formula  space group  case  theory  binding energy of a single interstitial S atom [eV]  lattice volume expansion due to a single sulfur interstitial [Å³]  ΔM_tot of the cell on adding one S atom [μB]
YTa3N6  P2_1/m  sulfur in an interstitial position  r2SCAN meta-GGA  -3.41  30.4  0.00